Simulation summary

| crystal | space group | case | functional | remark | result |
|---|---|---|---|---|---|
| ScPd2ZnGa2 | P-3m1 | - | r²SCAN+D3(BJ) | - | N(E) within ~0.2 eV of EF 0.480 states/eV per atom |
| Ba2TiMnO6 | Fm-3m | - | HISS | not the ground state | atomic volume 12.0 Å^3/atom |
| B2 NiMn | - | +4.5% strain along the [001] axis, no transverse cell relaxation | PET-OMat-S (machine-learned potential) | - | lowest optical phonon frequency at Γ (imaginary shown as negative) 221.7 1/cm |
| B4PAs2Sb | Pmm2 | - | PBEsol | doubtful | average electronic part of the relative permittivity 10.39; lattice thermal conductivity at 300 K, averaged over x, y and z 168.0 W m-1 K-1; Tr(κL)/3 at 300 K with zero isotopic mass variance 186.8 W m-1 K-1; isotropically averaged refractive index n(λ → ∞) 3.224 |
| Sn6STe5 | P-3m1 | at 1 GPa | PBEsol | - | lowest optical phonon frequency at Γ (imaginary shown as negative) 21.66 1/cm |
| BeZn2Te3 | Imm2 | - | WC | - | calculated smallest direct gap 1.748 eV |
| La2Y3Ta2O12 | C2/m | - | PBEsol | - | formation enthalpy -3.37 eV per atom |
| BaCaAu2Ag2 | P-3m1 | at 2 GPa | HSE06 | - | atomic volume 25.4 Å^3/atom |